wurtzite AlN (space group #186), Zn-Zn pair (Zn_Al–Zn_Al), charge +1, spin 3/2, about Cs symmetry, nucleus: Al with 4 N at 1.87 to 1.91 Å, 1.91 Å from the atom with the most spin, mean of 2 alike, the higher in isotropic coupling's size of 2 such
functional: hybrid DFT (HSE06)
remark: the isotropic part lacks core polarization
principal ²⁷Al hyperfine value (smallest in size): -7.36 MHz
principal ²⁷Al hyperfine value (middle in size): -8.43 MHz
principal ²⁷Al hyperfine value (largest in size): -8.83 MHz